Computed values

Q: What does r²SCAN give for WGdO4Cl (space group C2/m)?
A: The isochoric specific heat at 298 K is 0.314 J/(g K).

Task: estimate the r²SCAN result for Pb3As2O8 (space group P21/c).
Answer: isochoric specific heat at 298 K 0.285 J/(g K)